DFT results

trigonal HfSiC₂ [P3m1, #156], -1.6% [1-100] uniaxial strain by PBEsol => polycrystalline P-wave velocity 5.862 km s⁻¹, polycrystalline transverse sound velocity 2.830 km s⁻¹, θD from elastic constants 403.1 K
HfTaNb2N4 [P4mm] by PET-OMat-S (machine-learned potential) => compression modulus 287 GPa
gamma-TiAl by MEAM (force field) => lowest q = 0 optical phonon frequency ν_opt (minus sign if imaginary) 233.6 cm⁻¹
MgAl₂O₄ spinel by PBEsol => volumetric mass density 3.542 g/cm^3, average nearest-neighbor distance 1.928 Å, lattice parameter a 8.111 Å, mean distance between the magnesium site and the 4 closest atoms 1.945 Å [measured: density 3.55 g/cm³ (spinel), a = 8.084 Å (spinel, sample treated at 2100 C)]
Hf2Si [I4/mcm] by PBEsol => calculated energy gap 0.00 eV
tetragonal CdAs₂ [I4₁22, #98], (001)-plane biaxial strain: -2.4% by PBEsol => calculated energy gap 0.00 eV [measured: unstrained CdAs2 (I4122): band gap 1.0 eV (approximate value, crystalline)]
MgNi2Sn [Fm-3m] by PBEsol => D(E) averaged from about 0.2 eV below to about 0.2 eV above EF 0.495 states/eV per atom, mean Fermi speed 6.521 10⁵ m/s, Voigt–Reuss–Hill shear modulus 53.80 GPa, modulus of elasticity (Hill average) 141.8 GPa, elastic modulus C11 163.6 GPa, elastic modulus C12 113.0 GPa
cubic HfPtSi [F-43m, #216] by AM05+SOC => conduction-band effective mass 0.99 m_0